formula & symmetry & system & functional & remark & result \\
\hline
cubic AsB & F-43m, cubic & Sc_B, spin-polarized, total moment 1 μB at charge state +1 and 0 μB at charge state 0 & DD-r2SCAN & it has rearranged away from the named sites & mass-weighted lattice relaxation ΔQ between the +1 and 0 charge states 4.98 amu^½ Å; largest atomic displacement between the +1 and 0 charge states 0.56 angstrom \\
Al2O3 layer on the (001) surface of germanium & - & Ge atom (bonded to 1 O at 1.86 Å, 1 F at 2.02 Å and 3 Ge at 2.49 to 2.69 Å; bonded to the added F; 0.2 Å into the Ge from the interface) at a Ge dangling bond (backed by three Ge) with added F (charge 0; 0.1 Å into the amorphous Al2O3 from the interface) in a stack & PBEsol ΔSCF on HSE06 geometries & atoms' shifts narrowly missed their lab check; one small model of the interface; includes a wider rearrangement of the stack; a final state kept from drawing electrons into an empty level & Ge 2p CLS vs. the average BE inside defect-free Ge 0.60 eV; initial-state contribution to the Ge 2p core-level shift relative to the mean line position inside the defect-free Ge 0.32 eV; ΔBE(Ge 2p), final-state term, w.r.t. mean line inside defect-free Ge 0.28 eV \\
CuAu-I ordered As2GaIn & P-4m2, tetragonal & (Te_As + Be_Ga) complex, In and Ga in alternate (001) planes (the real alloy is mostly random), charge 0, Cs symmetry, local vibrational mode: the highest of 3, mainly a stretch of As-Be & HSE06 at r2SCAN's lattice & - & harmonic wavenumber for a supercell of 64 lattice sites with single-k-point sampling 488 cm-1 \\
CHF3 on Si0.5Ge0.5(100) with Si–OH and Ge–H on every dimer, arranged on alternate sides of the row & - & non-dissociative adsorption, θ = 0.82 nm⁻² & rev-vdW-DF2//r2SCAN+rVV10 & not checked against measurements; one random arrangement of the alloy & Ead (negative values indicate attraction to the surface) -0.28 eV \\